We ran r²SCAN on the (111) surface of cesium hexabromotungstate(IV) (space group #225) (12.2 Å film) and found that its surface formation energy is 0.09 J m-2.
When the (11-20) surface of V2ZnN (space group R-3m) (8.6 Å film) is calculated with optB88-vdW (remark: doubtful: it includes the strain energy of another functional's geometry), the surface formation energy is 2.58 J m-2.
When germanium(IV) oxide (010) (space group #33) (14.3 Å film) is calculated with HSE06, the surface formation energy is 1.56 J m-2.
When the (10-10) surface of Nb2IrAl3 (space group P63/mmc) (4.5 Å film) is calculated with r2SCAN+SOC, the surface formation energy is 2.08 J m-2.
We ran PBEsol on AgSnInSe3 (110) (space group #63) (11.3 Å film) and found that its surface formation energy is 0.37 J m-2.
When Nb5Al3 (101) (space group #140) (11.3 Å film) is calculated with r²SCAN, the surface formation energy is 2.28 J m-2.
When Zr5FePt2 (100) (space group #55) (3.6 Å film) is calculated with PBEsol, the surface formation energy is 1.62 J m-2.
We ran r2SCAN+D3(BJ)-ATM+SOC on the (100) surface of BaAu2GaAl (space group I-4m2) (6.7 Å film) and found that its surface formation energy is 0.99 J m-2.
We ran BLYP on the (11-20) surface of BaIrSbO6 (space group P312) (10.6 Å film) (remark: doubtful: it includes the strain energy of another functional's geometry) and found that its surface formation energy is 0.68 J m-2.
When BaMnPF (100) (space group #129) (3.9 Å film) is calculated with PBEsol, the surface formation energy is 0.94 J m-2.
When Mn8N (111) (space group #225) (12.4 Å film) is calculated with PBEsol (remark: doubtful), the surface formation energy is 3.17 J m-2.
When the (110) surface of Y8Zn2In (space group C2/m) (14.4 Å film) is calculated with optPBE-vdW (remark: doubtful: it includes the strain energy of another functional's geometry), the surface formation energy is 1.11 J m-2.
We ran r²SCAN on potassium tetrahydridoborate (001) (space group #137) (9.8 Å film) and found that its surface formation energy is 0.14 J m-2.
We ran HSE12 on Al8Si (101) (space group #139) (10.8 Å film) (remark: doubtful: it includes the strain energy of another functional's geometry) and found that its surface formation energy is 1.04 J m-2.
When TiO2 (brookite, Pbca) is measured, the mean surface energy is 1 J/m² (calorimetry). We ran PET-OMAD-S (machine-learned potential) on the (010) surface of brookite TiO2 (space group Pbca) (9.2 Å film) and found that its surface formation energy is 0.99 J m-2.
We ran PET-OMAD-S (machine-learned potential) on Y2ZrZn3 (10-10) (space group #164) (4.2 Å film) and found that its surface formation energy is 1.23 J m-2.
When NbIr (100) (space group #51) (13.7 Å film) is calculated with PBEsol, the surface formation energy is 2.48 J m-2.
When SrAuAs (11-20) (space group #187) (4.4 Å film) is calculated with MS-B86bl (remark: doubtful: it includes the strain energy of another functional's geometry), the surface formation energy is 0.72 J m-2.
When the (010) surface of SrPb4Se5 (space group Immm) (6.1 Å film) is calculated with PET-OMAD-S (machine-learned potential), the surface formation energy is 0.21 J m-2.
We ran HISS on Ni3Si4 (001) (space group #12) (17.9 Å film) (remark: doubtful: it includes the strain energy of another functional's geometry) and found that its surface formation energy is 1.58 J m-2.
When MgGa (11-20) (space group #187) (4.7 Å film) is calculated with HSE06 (remark: doubtful: it includes the strain energy of another functional's geometry), the surface formation energy is 0.66 J m-2.
We ran r2SCAN+SOC on the (100) surface of MoSi2-type Au2Al (space group I4/mmm) (6.7 Å film) and found that its surface formation energy is 1.32 J m-2.
When CaLaCuTe3 (010) (space group #11) (4.3 Å film) is calculated with HSE06, the surface formation energy is 0.39 J m-2.
We ran PBEsol on the (010) surface of LaNiAu2 (space group Cmcm) (14.6 Å film) and found that its surface formation energy is 1.16 J m-2.